First-principles data

CaAu<sub>2</sub>In intermetallic in Fm-3m, No. 225, neutral Au-on-In antisite defect (Au<sub>In</sub>), 32-atom cell, from the pure elements; MACE-MPA-0 (machine-learned potential); defect formation energy: 0.26 eV
La<sub>6</sub>RhCo<sub>2</sub> intermetallic in P-31m, No. 162, (11-20) face, 7.0 Å film; HISS; computed band gap: 0.00 eV
Fe<sub>5</sub>Pt<sub>2</sub>Pd<sub>2</sub>Ni intermetallic in P4mm, No. 99, (110) face, 3.7 Å film; HSE12 (remark: doubtful: it includes the strain energy of another functional's geometry); surface energy: 1.73 J/m2
potassium silver carbide (KAgC<sub>2</sub>) in P4/mmm, No. 123; TM; computed band gap: 2.07 eV
Pb<sub>4</sub>S<sub>3</sub>Te in Pm, No. 6; r2SCAN+rVV10; lattice constant a: 6.187 Å; lattice constant b: 4.290 Å; lattice constant c: 8.645 Å
indium gallium aluminum oxide (InGa<sub>2</sub>AlO<sub>6</sub>) in C2/c, No. 15, (100) face, 9.3 Å film; HSE06; surface energy: 1.10 J/m2
Y<sub>4</sub>CSn<sub>2</sub> in I4/mmm, No. 139, (100) face, 7.1 Å film; GGA-PBEsol; work function: 3.24 eV
CrMoCN in P3m1, No. 156, (11-20) face, 7.0 Å film; HSE06; work function: 4.04 eV
tantalum tungsten molybdenum phosphide (Ta<sub>3</sub>W<sub>2</sub>Mo<sub>2</sub>P<sub>7</sub>) in P3m1, No. 156, Mn-for-W substitution (Mn<sub>W</sub>) (site 1 of 2), 1 in 6; r2SCAN+rVV10; substitution energy: 0.69 eV
rock-salt cadmium oxide, (001) face, 7.1 Å film; LDA (remark: doubtful: it includes the strain energy of another functional's geometry); surface energy: 0.90 J/m2; vs experiment: CdO (Fm-3m): mean surface energy = 0.5 J/m² (rough surface enthalpy from heat of dissolution of powder, heat of solution calorimetry)
ZrCu2Sn in P63/mmc, (10-10) surface, 11.1 Å film; r2SCAN+SOC; work function: 3.52 eV
Cu<sub>3</sub>Al<sub>5</sub> intermetallic in C2/m, No. 12, (100) face, 9.2 Å film; AM05 (remark: doubtful); density of states within about 0.2 eV of the Fermi level: 0.260 states/eV per atom
Hf<sub>4</sub>Ir<sub>3</sub>Cu intermetallic in I4/mmm, No. 139, Ag-for-Ir substitution (Ag<sub>Ir</sub>) (8-fold site), 1 in 12; r²SCAN; lattice constant a: 4.639 Å; lattice constant c: 13.04 Å; mean distance from the doped site to its 8 nearest neighbours: 2.875 Å; change in volume per atom: 0.745 %
ZrNbMn<sub>2</sub> intermetallic in P4/mmm, No. 123; GGA-PBEsol; lattice constant a: 3.076 Å; lattice constant c: 6.200 Å; density: 8.325 g/cm³; mean distance to the nearest neighbour: 2.647 Å; shortest distance between two atoms: 2.623 Å
K2PbSnAs2 in P3m1, (11-20) surface, 6.3 Å film; PET-MAD-S 1.6+D3(BJ) (machine-learned potential); surface energy: 0.54 J/m2
Gd2S3-type Y2O3 in Pnma, (001) surface, 12.8 Å film; HSE06; electron affinity: 1.25 eV; vs experiment: Y2O3 (Ia-3): electron affinity = 1.84 eV
HfZrS<sub>3</sub>Te in P-3m1, No. 164, neutral S-on-Hf antisite defect (S<sub>Hf</sub>), 36-atom cell; rVV10; density of states within about 0.4 eV of the Fermi level: 0.318 states/eV per atom
Ti<sub>3</sub>Mo<sub>3</sub>Al<sub>2</sub> intermetallic in R32, No. 155, (10-10) face, 6.1 Å film; r2SCAN+SOC (remark: doubtful: it includes the strain energy of another functional's geometry); surface energy: 2.37 J/m2
AlIn3AsSb3 in Cm; OFR2 (remark: doubtful: the gap is so narrow that the bands may be inverted); mean electron mass: 0.03 m_e
CrPd3Cu3 in P63/m; HSE06 (remark: not the ground state; doubtful: it includes the strain energy of another functional's geometry); energy of formation: -0.11 eV/atom
Zn4CdIn3Ga4 in I4mm; GGA-PBEsol; volume: 18.9 Å³/atom
tantalum tungsten sulfide (Ta<sub>2</sub>W<sub>3</sub>S<sub>10</sub>) in Cm, No. 8; r²SCAN; density of states within about 0.4 eV of the Fermi level: 0.302 states/eV per atom
Ca<sub>3</sub>RhCu intermetallic in Pmmn, No. 59, (001) face, 12.9 Å film; rVV10; density of states within about 0.2 eV of the Fermi level: 0.430 states/eV per atom
Mg<sub>2</sub>RhAu intermetallic in P4/mmm, No. 123, neutral Mg-on-Rh antisite defect (Mg<sub>Rh</sub>), 32-atom cell; r²SCAN; density of states within about 0.4 eV of the Fermi level: 0.291 states/eV per atom
niobium ruthenium germanide (NbRu<sub>3</sub>Ge<sub>2</sub>) in P4/mmm, No. 123, (110) face, 10.6 Å film; HSE06; density of states within about 0.2 eV of the Fermi level: 0.266 states/eV per atom
La2AuZn4Al3 in P-4m2, neutral Au-on-Zn antisite (site 1 of 3), 30-atom cell; r2SCAN+SOC; density of states within about 0.4 eV of the Fermi level: 0.480 states/eV per atom
MgMnSn4 in Fmmm; HISS; density of states within about 0.4 eV of the Fermi level: 0.401 states/eV per atom; largest spin moment on one atom: 4.253 μB
L12 NbIr<sub>3</sub>, Sb-for-Ir substitution (Sb<sub>Ir</sub>), 1 in 24; LDA (remark: doubtful: it includes the strain energy of another functional's geometry); substitution energy: 1.76 eV
SrH2PbO2Br2 in Cm; MACE-MPA-0 (machine-learned potential); lowest optical phonon at the zone centre (negative if imaginary): 43.99 cm⁻¹
TiNbNi intermetallic in Ima2, No. 46, (010) face, 6.1 Å film; r2SCAN+rVV10; surface energy: 2.69 J/m2
indium aluminum phosphide (In<sub>3</sub>AlP<sub>4</sub>) in R-3m, No. 166, (11-20) face, 7.6 Å film; GGA-PBEsol; density of states within about 0.2 eV of the Fermi level: 0.379 states/eV per atom
SrRh2As2 in I4/mmm, (101) surface, 19.1 Å film; GGA-PBEsol; work function: 4.26 eV